DFT results

## monoclinic AlGa2Te3 (space group C2/m), neutral V_Ga, Ga-rich
DFT (r2SCAN) results
E_f: 1.8 eV